Simulation summary

When gaseous Sn(CH2SiMe3)Cl3⁺ (doublet, cation of: trichloro(trimethylsilylmethyl)tin) is calculated with ωB97X-D3(BJ) (remark: the ion is at best metastable), the max. bond angle Cl-Sn-Cl is 113 deg.
When gaseous SnCl3Br⁺ (doublet, cation of: bromotrichlorotin) is calculated with ωB97X-D3(BJ), the max. bond angle Cl-Sn-Cl is 120 deg.